r2SCAN+rVV10 run on RbK2Sn2Br7 [Imm2], 119Sn Mössbauer effect finished: Sn isomer shift relative to CaSnO3 or SnO2 = 3.81 mm/s, Sn quadrupole splitting = 0.89 mm/s, EFG tensor eigenvalue V_zz for Sn = -10.2 ×10²¹ V/m², η_Q(Sn) = 0.59
r²SCAN run on CrNi12Ga3 [P4/mmm] finished: 3d-projected local density of states at the Fermi level per eV per chromium atom = 0.83, 3d-projected local density of states at the Fermi level per eV per nickel atom = 0.75, 4s-projected local density of states at the Fermi level per eV per gallium atom = 0.041, 4p-projected local density of states at the Fermi level per eV per gallium atom = 0.10
r2SCAN+rVV10 run on SmBi [Fm-3m] finished: density of states at the Fermi level = 0.12 per eV per atom
r²SCAN run on MAX-phase Ti2GeC finished: 3d-projected local density of states at the Fermi level per eV per titanium atom = 0.63, 4s-projected local density of states at the Fermi level per eV per germanium atom = 0.011, 4p-projected local density of states at the Fermi level per eV per germanium atom = 0.19, 2p-projected local density of states at the Fermi level per eV per carbon atom = 0.038
r2SCAN shifted to the HSE06 gap run on NaTbP2S6 [P-1] finished: index of refraction at 589 nm along a principal axis tilted 48° from b = 2.28, index of refraction at 38° to the a-axis for a wavelength of 589 nm = 2.37, n(589 nm) at 37° from c = 2.50
HSE06 run on Rb3HCl2 [P-3m1] finished: calculated smallest direct gap = 4.93 eV, calculated E_g (with SOC) = 4.44 eV
r²SCAN run on ZrNiPdAl5 [I4mm] finished: imaginary dielectric function ε_2 (interband only) at 0.5 eV = 27, imaginary dielectric function ε_2 (interband only) at 0.75 eV = 27, imaginary dielectric function ε_2 (interband only) at 1 eV = 31, imaginary dielectric function ε_2 (interband only) at 1.25 eV = 31, imaginary dielectric function ε_2 (interband only) at 1.5 eV = 27, imaginary dielectric function ε_2 (interband only) at 2 eV = 24
r²SCAN run on YbIrSn [P-62m] finished: bandwidth of hyperbolic dispersion = 0.00 eV, average imaginary part of the interband relative permittivity (800–2500 nm) = 47
r2SCAN+rVV10 run on Cs3RhCl7 [P4/mbm] finished: EFG tensor eigenvalue V_zz for Rh = -22.2 ×10²¹ V/m², η_Q(Rh) = 0.00
r²SCAN run on Ni7Al [Fm-3m] finished: real part of the dielectric constant at a wavelength of 633 nm = -10, absorptive part ε_2 of the complex permittivity for 633 nm light = 17
r²SCAN run on ordered Mg1.5Zn3.5Au [R-3m] finished: ρ × λ (worst axis) = 21.4 ×10⁻¹⁶ Ω m²
r²SCAN run on MgCuAs [P63mc] finished: E_g (r2SCAN, no SOC) = 0.09 eV
r²SCAN run on YMg2Sn2 [P4/mmm] finished: volume = 25.2 A^3/atom
r2SCAN+rVV10 run on C10H7ClN4 [P-1] finished: VB1–VB2 splitting = 0.00 eV
r2SCAN shifted to the HSE06 gap run on AlCmO3 [R-3c] finished: n(E ⊥ c) at 589 nm = 2.05, refractive index n_c at 589 nm = 2.02
r²SCAN run on Sc3Zn11 [Immm] finished: ρ × λ (worst axis) = 19.3 ×10⁻¹⁶ Ω m²